Computed values

According to r²SCAN, Cs5HBr2F2 (C2/m) (remark: doubtful: the cell and its end members may not have kept one structure) has a Cs5HF4–Cs5HBr4 mixing energy (C2/m endmembers as reference) of 40.81 meV/atom.